HSE06 run on YCuSTe(100) surface (P2₁/c, #14), 12.4 Å thick film finished: E_vac − E_VBM = 4.74 eV
HSE06 run on Cs2PbCl6 (P-3m1), (10-10) surface, 6.3 Å film finished: E_vac − E_VBM = 7.27 eV
SG4 run on Ag2TeS (Cmc21), (100) surface, 8.9 Å film finished: E_vac − E_VBM = 4.76 eV
r2SCAN run on Rb₂NbO₃F(100) surface (I4mm, #107), 8.0 Å thick film finished: E_vac − E_VBM = 4.73 eV
HISS run on silver tin arsenide (AgSn₂As₃) (Cc, #9), (010) facet, 12.8 Å thick film finished: E_vac − E_VBM = 4.86 eV
HSE06 run on Ca₂Ge₃O₈(110) surface (C2/m, #12), 15.4 Å thick film finished: E_vac − E_VBM = 7.87 eV
LDA run on GaAlNAs(110) surface (P222₁, #17), 10.7 Å thick film finished: E_vac − E_VBM = 4.98 eV
TASK run on ordered MgBr₀.₅I₁.₅ (Pm, #6), ultrathin sheet, 1-layer-thick film finished: E_vac − E_VBM = 6.80 eV
PBEsol run on FrInO2 (I-42d), (110) surface, 15.7 Å film finished: E_vac − E_VBM = 4.53 eV
PBEsol run on ruthenium thallium fluoride (RuTlF₆) (R3̄m, #166), (112̄0) facet, 11.6 Å thick film finished: E_vac − E_VBM = 7.65 eV
HISS run on Sb₆S₂Se₂Te₅ (C2/m, #12), ultrathin sheet, layer count 2 (remark: doubtful: this k-mesh is coarse for a metal) finished: E_vac − E_VBM = 5.39 eV
r²SCAN+D4 run on Ga₃Al₂N₂P₃(010) surface (Cm, #8), 3.6 Å thick film finished: E_vac − E_VBM = 6.06 eV
WC run on MgPb₂S₂Se(112̄0) surface (P3m1, #156), 8.1 Å thick film finished: E_vac − E_VBM = 4.99 eV
LDA run on PbSnSTe(010) surface (Cm, #8), 6.4 Å thick film finished: E_vac − E_VBM = 4.78 eV
r2SCAN run on AlB₂N₂P(100) surface (I4̄m2, #119), 5.9 Å thick film (remark: doubtful: the cells may differ in a second way, such as a distortion that only some of them made, so their differences needn't come from the stated change) finished: E_vac − E_VBM = 4.73 eV
r²SCAN+rVV10 run on CsNiI3 (P63/mmc), (10-10) surface, 20.5 Å film (remark: not the ground state) finished: E_vac − E_VBM = 4.84 eV